Al-terminated θ-CuAl2(001) with one adsorbed Cl atom per cell (144 Å² surface cell) was studied in r2SCAN meta-GGA, where its average interfacial Al-Cl bond length (added atoms to substrate) equals 2.35 Å.
The reaction H* + H* → H2(g) (recombinative desorption) at neighbouring atoms of two dimers in one row (Ge-H and Ge-H) on Ge-terminated Si(001)-(2×1), clean apart from the reaction site, with Ge as the top atomic layer (surface cell area 2.36 nm²) was studied in r2SCAN+rVV10, where its zero-point vibrational correction to E$_a$, from the start of the path equals -0.12 eV.